DFT results

Compound, Space group, System, measured, Functional, Remark, Surface energy [J/m2]
tetragonal copper indium telluride (CuInTe₂), "I4̄2d, No. 122", "(110) face, t_film = 8.7 Å", -, PET-OMat-S (machine-learned potential), -, 0.28
trigonal GaAlNP, "P3m1, No. 156", "(112̄0) face, t_film = 7.0 Å", -, PET-MAD-S 1.6 (machine-learned potential), -, 0.46
Rb2PtI6, Fm-3m, "(111) surface, 6.4 Å film", -, PBEsol, -, 0.07
tetragonal Ti-Ag compound Ti₂Ag, "I4/mmm, No. 139", "(110) face, t_film = 4.0 Å", -, PET-OMAD-S (machine-learned potential), -, 1.76
rock-salt NaBr, Fm-3m, "(110) surface, 4.2 Å film", "NaBr (Fm-3m): surface energy = 0.178 J/m² ((001) face, extrapolated to 0 K, cleavage or contact angle)", PBE, doubtful: it includes the strain energy of another functional's geometry, 0.21
rhombohedral nickel hydride (Ni₂H), "R3̄m, No. 166", "(112̄0) face, t_film = 6.4 Å", -, LDA, doubtful: it includes the strain energy of another functional's geometry, 2.50
NaTaO3, Cmcm, "(100) surface, 14.4 Å film", -, PBEsol, doubtful: it includes the strain energy of another functional's geometry, 0.33
orthorhombic ruthenium nickel silicide (RuNiSi₂), "Pmn2₁, No. 31", "(100) face, t_film = 9.0 Å", -, PET-OMat-S (machine-learned potential), -, 1.81
monoclinic strontium calcium oxide (Sr₃Ca₂O₅), "C2/m, No. 12", "(010) face, t_film = 5.2 Å", -, LDA, -, 1.62
stishovite (SiO2), P42/mnm, "(110) surface, 14.8 Å film", "SiO2 (amorphous): mean surface energy = 0.26 J/m² (296 K, total surface energy, anhydrous, heat of solution)", PBEsol, -, 1.40
CdHgSe2, P3m1, "(11-20) surface, 8.8 Å film", -, PBE, -, 0.16
trigonal Ni-In compound Ni₂In₃, "P3̄m1, No. 164", "(0001) face, t_film = 15.8 Å", -, SevenNet-0 (machine-learned potential), -, 0.61
orthorhombic indium gallium arsenide (InGa₂As₃), "Imm2, No. 44", "(010) face, t_film = 18.7 Å", -, SevenNet-l3i5 (machine-learned potential), -, 0.51
orthorhombic Pd-Au compound Pd₂Au, "Cmcm, No. 63", "(001) face, t_film = 9.9 Å", -, MACE-MPA-0 (machine-learned potential), -, 1.36
C54 TiGe₂, -, "(100) face, t_film = 7.5 Å", -, PBE+rVV10L, doubtful: it includes the strain energy of another functional's geometry, 1.78
FeB4, Pnnm, "(010) surface, 10.6 Å film", -, PBE, doubtful, 3.44
SnSi2, I4/mmm, "(110) surface, 11.8 Å film", -, PBE, doubtful: it includes the strain energy of another functional's geometry, 0.52
trigonal indium gallium aluminum phosphide (InGaAlP₃), "P3m1, No. 156", "(112̄0) face, t_film = 7.9 Å", -, r²SCAN, doubtful: it includes the strain energy of another functional's geometry, 0.81
α-Ta2C, P-3m1, "(10-10) surface, 10.8 Å film", -, PET-MAD-S 1.6 (machine-learned potential), -, 3.81
orthorhombic nickel silicide (NiSi), "Pmmn, No. 59", "(100) face, t_film = 10.4 Å", -, PBE, doubtful: it includes the strain energy of another functional's geometry, 1.47
rhombohedral K₅Cl₄Br, "R3̄m, No. 166", "(112̄0) face, t_film = 9.1 Å", -, PBE, -, 0.24
tetragonal Ti₂CN, "P4/mmm, No. 123", "(110) face, t_film = 4.3 Å", -, PW91, doubtful: it includes the strain energy of another functional's geometry, 1.65
orthorhombic Fe-Co compound Fe₂Co, "Fmmm, No. 69", "(010) face, t_film = 7.9 Å", -, PBEsol, -, 2.72
monoclinic Co₂AsSb, "Cm, No. 8", "(010) face, t_film = 5.5 Å", -, r²SCAN, doubtful: it includes the strain energy of another functional's geometry, 1.42
zinc oxide (ZnO), -, "(101̄0) face, t_film = 11.4 Å", -, PET-OMat-S (machine-learned potential), -, 0.87
rutile WO₂, "P4₂/mnm, No. 136", "(100) face, t_film = 12.5 Å", -, PBE, -, 1.49
hexagonal potassium magnesium arsenide (KMgAs), "P6₃mc, No. 186", "(112̄0) face, t_film = 6.7 Å", -, MACE-MPA-0 (machine-learned potential), -, 0.46
cubic CuSe₂, -, "(001) face, t_film = 6.0 Å", -, PBE, doubtful: it includes the strain energy of another functional's geometry, 0.10
hexagonal molybdenum ruthenium nitride (MoRuN₂), "P6₃/mmc, No. 194", "(112̄0) face, t_film = 5.8 Å", -, PW91, doubtful: it includes the strain energy of another functional's geometry, 1.77
trigonal gallium aluminum antimonide (GaAl₂Sb₃), "P3m1, No. 156", "(112̄0) face, t_film = 6.6 Å", -, PET-MAD-S 1.6 (machine-learned potential), -, 0.65
NaMgF3, Pnma, "(100) surface, 8.2 Å film", -, PBEsol, -, 0.69
orthorhombic palladium nickel germanide (PdNiGe), "Pmn2₁, No. 31", "(100) face, t_film = 3.9 Å", -, r²SCAN, doubtful: it includes the strain energy of another functional's geometry, 1.50